Calculated properties

Task: estimate the LDA result for a sheet of FeBr3 [R-3] (1 layer).
Answer: calculated E<sub>gap</sub> 0.00 eV

Q: What does optB88-vdW give for Hf<sub>4</sub>Zr<sub>3</sub>IrSi<sub>8</sub> [Pm]?
A: The calculated E<sub>gap</sub> is 0.00 eV.